First-principles data

When CsPt2Se3 (space group R-3m) (T = 600 K) is calculated with r2SCAN+rVV10, the median MFP of heat-carrying phonons is 10 nm, the median v_g (heat carriers) is 1.5 km/s and the κ-weighted median phonon relaxation time is 6.8 ps. When lanthanum vanadate (space group P4/nbm) is calculated with r2SCAN, the La RMS displacement per axis at 298 K is 0.072 angstrom, the V RMS displacement per axis at 298 K is 0.072 angstrom and the O RMS displacement per axis at 298 K is 0.091 angstrom. We ran r2SCAN on LiSrAs (space group Pnma) and found that its vibrational free energy at 50 K is 33 meV per atom, its vibrational free energy at 100 K is 29 meV per atom, its vibrational free energy at 200 K is 10 meV per atom, its vibrational free energy at 298 K is -19 meV per atom, its vibrational free energy at 600 K is -152 meV per atom and its vibrational free energy at 1000 K is -388 meV per atom. We ran HSE06 on TlAlMo2O8 (space group P-3m1) and found that its optical permittivity ε_opt is 3.15, its optical index n is 1.78, its optical anisotropy Δn is 0.052, its sub-bandgap reflectance is 0.078 and its α_el is 19.7 Å³ per formula unit.